[r²SCAN+rVV10] monoclinic U2SmK3S6 (C2/m, No. 12): Sm–S nearest-neighbor distance = 2.82 Å, U–S nearest-neighbor distance = 2.83 Å, K–S nearest-neighbor distance = 3.18 Å
[DFT (r2SCAN)] orthorhombic RhCo5Mo2 (Amm2, No. 38): Mo–Co nearest-neighbor distance = 2.49 Å, Co–Rh nearest-neighbor distance = 2.50 Å, distance between nearest cobalt atoms = 2.51 Å
[r²SCAN+rVV10] monoclinic RbN2H6S (C2/c, No. 15): N–H nearest-neighbor distance = 1.02 Å, H–S nearest-neighbor distance = 2.53 Å, Rb–N nearest-neighbor distance = 3.04 Å
[DFT (r2SCAN)] monoclinic Au3V4Ti2C3 (C2/c, No. 15): V–C nearest-neighbor distance = 2.00 Å, Ti–C nearest-neighbor distance = 2.11 Å, Ti–Au nearest-neighbor distance = 2.80 Å
[DFT (r2SCAN)] V3P (I-4): distance between nearest vanadium atoms = 2.31 Å, V–P nearest-neighbor distance = 2.36 Å
[r²SCAN+U+rVV10] orthorhombic MnSbO4 (Cmmm, No. 65): Mn–O nearest-neighbor distance = 1.94 Å, Sb–O nearest-neighbor distance = 1.98 Å
[r²SCAN+rVV10] rhombohedral TaTi3Se8 (R-3m, No. 166): Ti–Se nearest-neighbor distance = 2.55 Å, Ta–Se nearest-neighbor distance = 2.57 Å
[DFT (r2SCAN)] monoclinic Sc3Li2KS6 (C2/m, No. 12): Sc–S nearest-neighbor distance = 2.53 Å, Li–S nearest-neighbor distance = 2.59 Å, K–S nearest-neighbor distance = 2.92 Å